DFT results

* wurtzite GaN in P63mc, F on N's site next to Mn on Ga's site, charge +1, spin 5/2, about Cs symmetry, nucleus: F with 3 Ga at 2.14 to 2.22 Å and 1 Mn at 2.29 Å, part of the defect, 2.29 Å from the atom with the most spin: hybrid DFT (HSE06) (remark: in a test radical the isotropic part was over 25% off the all-electron value) isotropic ¹⁹F hyperfine coupling constant 55.9 MHz, ¹⁹F axial hyperfine parameter (A∥ − a_iso)/2 8.58 MHz